First-principles data

rhombohedral AlRhF6 (R-3, No. 148) by HSE06 (remark: doubtful: it includes the strain energy of another functional's geometry) => formation energy referenced to the R-3c phases of RhF3 and AlF3 26.75 meV atom⁻¹